PBEsol+DMFT predicts that HfV2S4Se2 (#164) (constrained to the HfZr2S4Se2 lattice) has a theoretical energy gap of 0.00 eV.
r2SCAN gives In3PBi2 (#156) a V/N of 34.0 Å³ per atom.
vdW-DF2 gives W2O3 (R-3c) (remark: doubtful: it includes the strain energy of another functional's geometry) a ΔHf of -1.83 eV per atom.
SevenNet-0 (machine-learned potential) predicts that hcp Au (P63/mmc) (-0.5% uniaxial strain along [11-20]) has a lowest zone-centre optic mode frequency (negative when imaginary) of 34.15 1/cm.